Computed values

Q: What does RPBE//rev-vdW-DF2 give for the reaction CH2CHCHC* → CHCHCHC* + H* on Ru(10-11) (remark: not checked against measurements)?
A: The reaction energy at infinite separation of the adsorbed species is -0.35 eV.